DFT results

Zn₃B₇O₁₃F boracite, temperature: 600 K / DFT (r2SCAN) / κph: 3.5 W/mK / monoisotopic lattice thermal conductivity: 3.6 W/mK / lattice thermal conductivity including grain-boundary scattering (100 nm grains): 2.9 W/mK / phonon thermal diffusivity: 0.96 mm²/s / volumetric specific heat at constant volume: 3.68 MJ/(m³ K) / specific-heat-weighted anharmonic phonon linewidth in percent of frequency: 3.2
Rb₂Ni(H₂P₂O₇)₂·2H₂O (space group P1̄, triclinic), temperature: 300 K / r²SCAN+U / frequency at 50% cumulative lattice thermal conductivity for 100 nm grains: 39 cm⁻¹ / frequency at 90% cumulative lattice thermal conductivity for 100 nm grains: 256 cm⁻¹
Rh3Te4 (space group C2/m) / DFT (r2SCAN) / pressure coefficient of the highest-frequency mode: 2.9 cm-1/GPa / mode Grüneisen parameter of the highest-frequency phonon: 1.33 / min. Grüneisen γ (modes ≥ 50 cm-1): -1.0 / bulk modulus: 89 GPa
Zn₂PtO₄ (space group P4₃22, tetragonal), holes / HSE06 + spin-orbit coupling / Seebeck coefficient at 900 K and a carrier concentration of 1e+18 cm⁻³: 812 μV/K / Seebeck coefficient at 900 K and a carrier concentration of 1e+19 cm⁻³: 614 μV/K / Seebeck coefficient at 900 K and a carrier concentration of 1e+20 cm⁻³: 416 μV/K / Seebeck coefficient at 900 K and a carrier concentration of 1e+21 cm⁻³: 220 μV/K
Ag2GaSbSe4 (space group I-4) / r²SCAN+rVV10 and r²SCAN / frequency ω of the strongest infrared-active mode: 226 cm⁻¹ / integrated molar absorption coefficient of the strongest IR band: 354 km/mol / summed IR intensity ΣI_IR: 1593 km/mol / frequency of the highest polar LO mode: 244 cm⁻¹
CuZn₂WO₆ (space group P1, triclinic) / r²SCAN and HSE06 (remark: signs depend on the cell's orientation) / piezoelectric constant d31: -2.1 pC/N / piezoelectric constant d32: 2.0 pC/N / piezoelectric constant d33: 1.3 pC/N / piezoelectric constant d34: -7.8 pC/N / piezoelectric constant d35: 1.2 pC/N / piezoelectric constant d36: -6.8 pC/N
YAlSe3 (space group Ama2) / r²SCAN+rVV10 and r²SCAN / frequency ω of the strongest infrared-active mode: 395 cm⁻¹ / integrated molar absorption coefficient of the strongest IR band: 380 km/mol / summed IR intensity ΣI_IR: 1602 km/mol / frequency of the highest polar LO mode: 429 cm⁻¹
Li5NbO5 (space group C2/c) / hybrid DFT (HSE06) / high-frequency dielectric constant ε∞: 3.03 / optical refractive index: 1.74 / birefringence: 0.071 / sub-gap reflectivity R: 0.073 / optical polarizability: 10.9 Å³ per formula unit
Na₂ZnB₆O₁₁ (space group C2/c, monoclinic) / hybrid DFT (HSE06) / high-frequency dielectric constant ε∞: 2.43 / optical refractive index: 1.56 / birefringence: 0.085 / sub-gap reflectivity R: 0.048 / optical polarizability: 16.2 Å³ per formula unit
KAlSiS₄ (space group I4̄, tetragonal) / r²SCAN+rVV10 / rms vibrational amplitude of potassium along a single axis at T = 0 K: 0.067 angstrom / rms vibrational amplitude of aluminum along a single axis at T = 0 K: 0.054 angstrom / rms vibrational amplitude of silicon along a single axis at T = 0 K: 0.052 angstrom / rms vibrational amplitude of sulfur along a single axis at T = 0 K: 0.061 angstrom
TlBaVO₄ (space group Pnma, orthorhombic) / DFT (r2SCAN) (remark: has imaginary modes; without LO-TO splitting) / maximum zone-center phonon frequency (no LO-TO splitting): 861 cm⁻¹
YNbRh2Sb2 (space group Pmn21) / HSE06 + spin-orbit coupling / intrinsic carrier conc. (T = 600 K): 2.5e+15 per cm³ / intrinsic carrier conc. (T = 900 K): 1.9e+17 per cm³